Within PBE, AlGaV2Se8 in C2 (-1.5% biaxial strain in the (001) plane) (remark: doubtful: it includes the strain energy of another functional's geometry) is found to have an energy difference ΔE with respect to the unstrained lattice of 9.470 meV per atom.
WMo3Te8 in Imm2 (-0.8% biaxial strain in the (010) plane) was studied in rVV10, where its energy difference ΔE with respect to the unstrained lattice equals 1.481 meV per atom and its mean in-plane stress σ_∥ (positive = tensile) equals -1.129 GPa.
Within PET-OMat-S (machine-learned potential), Sc₂YN₃ in P3̄m1 (ε_biax = +1% in the (0001) plane) is found to have an energy difference ΔE with respect to the unstrained lattice of 3.151 meV per atom and a mean in-plane stress σ_∥ (positive = tensile) of 3.973 GPa.
Zr₂Br₃Cl₅ in P1 (ε_biax = -1% in the (001) plane) was studied in PBE+D3(BJ), where its energy difference ΔE with respect to the unstrained lattice equals 0.639 meV per atom and its mean in-plane stress σ_∥ (positive = tensile) equals -0.272 GPa.
Within EAM (force field), AgAl4 in P-6m2 (-2% biaxial strain in the (11-20) plane) (remark: doubtful: it relaxed to a cell whose proportions differ from the given one's by over 8%) is found to have an energy difference ΔE with respect to the unstrained lattice of 5.981 meV per atom and a mean in-plane stress σ_∥ (positive = tensile) of -2.819 GPa.
Fe₇Ni in Im3̄m (ε_biax = -1.6% in the (111) plane) was studied in EAM (force field), where its energy difference ΔE with respect to the unstrained lattice equals 8.200 meV per atom and its mean in-plane stress σ_∥ (positive = tensile) equals -7.315 GPa.
Within PET-OMat-S (machine-learned potential), tetragonal GeO₂ (shear strain of +3.38% between the [110] and [001] directions) is found to have an energy difference ΔE with respect to the unstrained lattice of 4.634 meV per atom and a shearing stress of 4.454 GPa.
Within PBEsol, AuCu₃Sn₄ in P2/m (+1.5% strain applied along the [100] axis) is found to have an energy difference ΔE with respect to the unstrained lattice of 1.564 meV per atom and an applied uniaxial stress (σ > 0 for tension) of 1.880 GPa.
shandite-type Ni₃Sn₂S₂ in R3̄m ((101̄0) in-plane biaxial strain of +1%, no out-of-plane cell relaxation) was studied in PET-OMat-S (machine-learned potential), where its energy difference ΔE with respect to the unstrained lattice equals 1.757 meV per atom and its mean in-plane stress σ_∥ (positive = tensile) equals 1.619 GPa.
Within MACE-MPA-0 (machine-learned potential), In₇GaAs₈ in Pm (ε_biax = -0.75% in the (001) plane) is found to have an energy difference ΔE with respect to the unstrained lattice of 1.085 meV per atom and a mean in-plane stress σ_∥ (positive = tensile) of -0.806 GPa.
TaVCo₄ in F4̄3m (-2.4% strain applied along the [001] axis) was studied in CHGNet 0.3.0 (machine-learned potential), where its energy difference ΔE with respect to the unstrained lattice equals 2.151 meV per atom and its applied uniaxial stress (σ > 0 for tension) equals -2.348 GPa.
InTaS₂Se₂ in Pm (ε_biax = -0.5% in the (100) plane) was studied in PBE+D3(BJ), where its energy difference ΔE with respect to the unstrained lattice equals 0.391 meV per atom and its mean in-plane stress σ_∥ (positive = tensile) equals -0.467 GPa.
Mo4Te7S in Cm (-1.5% biaxial strain in the (001) plane) was studied in rev-vdW-DF2, where its energy difference ΔE with respect to the unstrained lattice equals 3.703 meV per atom and its mean in-plane stress σ_∥ (positive = tensile) equals -1.577 GPa.
Within GFN1-xTB (tight binding), Al3PAs2 in I-4m2 (+2.25% uniaxial strain along [100], other dimensions held) is found to have an energy difference ΔE with respect to the unstrained lattice of 3.842 meV per atom and an applied uniaxial stress (σ > 0 for tension) of 2.465 GPa.
Within PET-OMAD-S (machine-learned potential), Pb5Sn5S6Te4 in Cm (+2.4% biaxial strain in the (100) plane, other dimensions held) is found to have an energy difference ΔE with respect to the unstrained lattice of 9.511 meV per atom and a mean in-plane stress σ_∥ (positive = tensile) of 2.103 GPa.
L12 Pt₃Ag in Pm3̄m ((110) in-plane biaxial strain of +1.5%, no out-of-plane cell relaxation) was studied in PET-OMat-S (machine-learned potential), where its energy difference ΔE with respect to the unstrained lattice equals 9.399 meV per atom and its mean in-plane stress σ_∥ (positive = tensile) equals 6.033 GPa.
Within SevenNet-l3i5+D3(BJ) (machine-learned potential), orthorhombic tridymite (SiO₂) in C222₁ (+1.6% strain applied along the [100] axis) is found to have an energy difference ΔE with respect to the unstrained lattice of 0.656 meV per atom and an applied uniaxial stress (σ > 0 for tension) of 0.877 GPa.
SnMoS4 in P-6m2 (+4.5% uniaxial strain along [0001], other dimensions held) was studied in PET-OMat-S+D3(BJ) (machine-learned potential), where its energy difference ΔE with respect to the unstrained lattice equals 5.115 meV per atom and its applied uniaxial stress (σ > 0 for tension) equals 1.538 GPa.
hexagonal-diamond Ge in P6₃/mmc (ε_biax = -0.75% in the (0001) plane) was studied in SevenNet-l3i5 (machine-learned potential), where its energy difference ΔE with respect to the unstrained lattice equals 0.851 meV per atom and its mean in-plane stress σ_∥ (positive = tensile) equals -0.759 GPa.
In5GaN6 in Cm (+0.8% uniaxial strain along [001]) was studied in GFN1-xTB (tight binding), where its energy difference ΔE with respect to the unstrained lattice equals 0.244 meV per atom and its applied uniaxial stress (σ > 0 for tension) equals 0.601 GPa.
Within PBE+D3(BJ), WMoS2Se2 in P3m1 (+1.2% biaxial strain in the (0001) plane) is found to have an energy difference ΔE with respect to the unstrained lattice of 4.188 meV per atom and a mean in-plane stress σ_∥ (positive = tensile) of 2.955 GPa.
Within vdW-DF2, Hg₃In₂S₆ in P3m1 (+1% strain applied along the [112̄0] axis) is found to have an energy difference ΔE with respect to the unstrained lattice of 0.237 meV per atom and an applied uniaxial stress (σ > 0 for tension) of 0.248 GPa.
Within BLYP, a sheet of TiSTe (+3% uniaxial strain along a shortest lattice vector, other dimensions held) is found to have an energy difference ΔE with respect to the unstrained lattice of 6.379 meV per atom and a σ_2D (uniaxial, tensile positive) of 1.671 N/m.
SnGeO₄ in Cmmm (ε_biax = +0.75% in the (001) plane) was studied in PBEsol, where its energy difference ΔE with respect to the unstrained lattice equals 1.038 meV per atom and its mean in-plane stress σ_∥ (positive = tensile) equals 2.398 GPa.
Within revPBE, a two-dimensional structure of MoS₂ (+0.75% uniaxial strain along the shortest lattice vector) is found to have an energy difference ΔE with respect to the unstrained lattice of 0.558 meV per atom and a σ_2D (uniaxial, tensile positive) of 0.877 N/m.
Within SevenNet-l3i5 (machine-learned potential), Ti2SeS in Pmm2 (+3.6% biaxial strain in the (010) plane, other dimensions held) is found to have an energy difference ΔE with respect to the unstrained lattice of 35.90 meV per atom and a mean in-plane stress σ_∥ (positive = tensile) of 9.078 GPa.
BaBPF₁₀ in P6̄2m (ε_biax = +1.5% in the (0001) plane) was studied in PET-OMAD-S (machine-learned potential), where its energy difference ΔE with respect to the unstrained lattice equals 0.613 meV per atom and its mean in-plane stress σ_∥ (positive = tensile) equals 0.426 GPa.
InGaP₂ in P3m1 (ε = +1.6% along [0001], all other strain components zero) was studied in PET-OMat-S+D3(BJ) (machine-learned potential), where its energy difference ΔE with respect to the unstrained lattice equals 2.790 meV per atom and its applied uniaxial stress (σ > 0 for tension) equals 2.380 GPa.
ScVAlAs in Pm (+2.25% shear strain between [100] and [010]) was studied in PET-OMat-S (machine-learned potential), where its energy difference ΔE with respect to the unstrained lattice equals 1.361 meV per atom and its shearing stress equals 1.137 GPa.
Within MACE-MPA-0 (machine-learned potential), CeRhIn₅ in P4/mmm (ε_biax = -1.2% in the (001) plane) is found to have an energy difference ΔE with respect to the unstrained lattice of 2.649 meV per atom and a mean in-plane stress σ_∥ (positive = tensile) of -1.505 GPa.
Within MACE-MPA-0 (machine-learned potential), zincblende AlSb (ε_biax = -0.8% in the (001) plane) is found to have an energy difference ΔE with respect to the unstrained lattice of 0.865 meV per atom and a mean in-plane stress σ_∥ (positive = tensile) of -0.583 GPa.
MoSSe in P63mc (+2.25% biaxial strain in the (0001) plane) was studied in PET-MAD-S 1.6+D3(BJ) (machine-learned potential), where its energy difference ΔE with respect to the unstrained lattice equals 12.60 meV per atom and its mean in-plane stress σ_∥ (positive = tensile) equals 4.443 GPa.